Simulation summary

Formula, Space group, Case, Theory, ρ(300 K) [uOhm cm], measured
InSr3O, Pm-3m, +2% biaxial strain in the (001) plane, DFT-PBEsol, 88.5, -
AgAuZrMg, F-43m, -, DFT-PBEsol, 25.0, -
rock-salt zirconium mononitride, Fm-3m, "+3% biaxial strain in the (111) plane, other dimensions held", DFT (r2SCAN), 20.0, "unstrained ZrN (rock-salt, Fm-3m): resistivity 13.6 μΩ cm (bulk, approximate)"
NbPt3, P63/mmc, on the lattice of NbIr3, DFT-PBEsol, 43.1, -